Calculated properties

Crystal & Space group & Functional & Remark & Highest Γ-point phonon frequency [1/cm] \\
\hline
In$_3$Ga$_2$Sn$_2$ & C2/m & PBEsol & without LO-TO splitting & 148 \\
YRhSb & F$\bar{4}$3m & PET-OMat-S (machine-learned potential) & without LO-TO splitting & 167 \\